DFT results

gaseous MgH2, name: magnesium dihydride
functional: ωB97M-V//ωB97X-D3(BJ)
remark: the ion is at best metastable
magnesium 3s content of the orbital containing the added electron in the relaxed negative ion: 31 %
hydrogen 1s content of the orbital containing the added electron in the relaxed negative ion: 20 %
contribution from outside the free atoms' occupied shells to the extra electron's orbital in the optimised anion: 50 %
RMS radius of the excess-electron orbital in the relaxed anion: 2.7 Å

gaseous MgI, name: magnesium monoiodide
functional: ωB97M-V//ωB97X-D3(BJ)
magnesium 3s content of the orbital containing the added electron in the relaxed negative ion: 75 %
iodine 5p content of the orbital containing the added electron in the relaxed negative ion: 17 %
contribution from outside the free atoms' occupied shells to the extra electron's orbital in the optimised anion: 7 %
RMS radius of the excess-electron orbital in the relaxed anion: 2.4 Å

gaseous MgCl, name: magnesium monochloride
functional: ωB97M-V//ωB97X-D3(BJ)
magnesium 3s content of the orbital containing the added electron in the relaxed negative ion: 80 %
chlorine 3p content of the orbital containing the added electron in the relaxed negative ion: 9 %
contribution from outside the free atoms' occupied shells to the extra electron's orbital in the optimised anion: 9 %
RMS radius of the excess-electron orbital in the relaxed anion: 2.3 Å

gaseous MgMeCl, name: chloro(methyl)magnesium
functional: ωB97M-V//ωB97X-D3(BJ)
magnesium 3s content of the orbital containing the added electron in the relaxed negative ion: 52 %
carbon 2p content of the orbital containing the added electron in the relaxed negative ion: 8 %
carbon 2s content of the orbital containing the added electron in the relaxed negative ion: 4 %
contribution from outside the free atoms' occupied shells to the extra electron's orbital in the optimised anion: 31 %
RMS radius of the excess-electron orbital in the relaxed anion: 2.7 Å

gaseous Mg(OH)(OEt), name: ethoxo(hydroxo)magnesium
functional: ωB97M-V//ωB97X-D3(BJ)
magnesium 3s content of the orbital containing the added electron in the relaxed negative ion: 58 %
oxygen 2p content of the orbital containing the added electron in the relaxed negative ion: 6 %
contribution from outside the free atoms' occupied shells to the extra electron's orbital in the optimised anion: 32 %
RMS radius of the excess-electron orbital in the relaxed anion: 2.6 Å

gaseous Mg(OMe)2, name: dimethoxomagnesium
functional: ωB97M-V//ωB97X-D3(BJ)
magnesium 3s content of the orbital containing the added electron in the relaxed negative ion: 59 %
oxygen 2p content of the orbital containing the added electron in the relaxed negative ion: 5 %
contribution from outside the free atoms' occupied shells to the extra electron's orbital in the optimised anion: 31 %
RMS radius of the excess-electron orbital in the relaxed anion: 2.5 Å

gaseous MgCp(NCO), name: (cyclopentadienyl)(isocyanato)magnesium
functional: ωB97M-V//ωB97X-D3(BJ)
magnesium 3s content of the orbital containing the added electron in the relaxed negative ion: 66 %
contribution from outside the free atoms' occupied shells to the extra electron's orbital in the optimised anion: 24 %
RMS radius of the excess-electron orbital in the relaxed anion: 2.5 Å

gaseous MgCl(NCO), name: chloro(isocyanato)magnesium
functional: ωB97M-V//ωB97X-D3(BJ)
magnesium 3s content of the orbital containing the added electron in the relaxed negative ion: 63 %
chlorine 3p content of the orbital containing the added electron in the relaxed negative ion: 6 %
contribution from outside the free atoms' occupied shells to the extra electron's orbital in the optimised anion: 24 %
RMS radius of the excess-electron orbital in the relaxed anion: 2.3 Å

gaseous MgFCl, name: chlorofluoromagnesium
functional: ωB97M-V//ωB97X-D3(BJ)
magnesium 3s content of the orbital containing the added electron in the relaxed negative ion: 63 %
chlorine 3p content of the orbital containing the added electron in the relaxed negative ion: 6 %
contribution from outside the free atoms' occupied shells to the extra electron's orbital in the optimised anion: 26 %
RMS radius of the excess-electron orbital in the relaxed anion: 2.4 Å

gaseous MgCl(OiPr), name: chloro(isopropoxo)magnesium
functional: ωB97M-V//ωB97X-D3(BJ)
magnesium 3s content of the orbital containing the added electron in the relaxed negative ion: 63 %
chlorine 3p content of the orbital containing the added electron in the relaxed negative ion: 6 %
contribution from outside the free atoms' occupied shells to the extra electron's orbital in the optimised anion: 26 %
RMS radius of the excess-electron orbital in the relaxed anion: 2.3 Å

gaseous MgBr(NH2), name: amidobromomagnesium
functional: ωB97M-V//ωB97X-D3(BJ)
magnesium 3s content of the orbital containing the added electron in the relaxed negative ion: 59 %
bromine 4p content of the orbital containing the added electron in the relaxed negative ion: 6 %
contribution from outside the free atoms' occupied shells to the extra electron's orbital in the optimised anion: 27 %
RMS radius of the excess-electron orbital in the relaxed anion: 2.5 Å

gaseous Mg(NEtMe)(OH), name: (ethylmethylamido)(hydroxo)magnesium
functional: ωB97M-V//ωB97X-D3(BJ)
magnesium 3s content of the orbital containing the added electron in the relaxed negative ion: 53 %
contribution from outside the free atoms' occupied shells to the extra electron's orbital in the optimised anion: 35 %
RMS radius of the excess-electron orbital in the relaxed anion: 2.7 Å